* gaseous SbHCl⁻, singlet, anion of: chlorohydridoantimony: ωB97X-D3(BJ) antimony–hydrogen distance 1.719 angstrom, antimony–chlorine distance 2.468 angstrom, Cl-Sb-H bond angle 92 deg
* gaseous SbHF⁻, singlet, anion of: fluorohydridoantimony: ωB97X-D3(BJ) antimony–hydrogen distance 1.726 angstrom, antimony–fluorine distance 2.011 angstrom, F-Sb-H bond angle 93 deg
* gaseous SbHBr2⁻, doublet, anion of: dibromohydridoantimony: ωB97X-D3(BJ) antimony–hydrogen distance 1.698 angstrom, distance from the antimony centre to a ligand bromine atom 2.752 angstrom, ∠Br–Sb–Br 170 deg, Br-Sb-H bond angle 85 deg
* gaseous SbHMe2, name: hydridodimethylantimony: ωB97X-D3(BJ) distance from the antimony centre to a ligand hydrogen atom 1.707 angstrom, distance from the antimony centre to a ligand carbon atom 2.147 angstrom, ∠C–Sb–C 95 deg, C-Sb-H bond angle 94 deg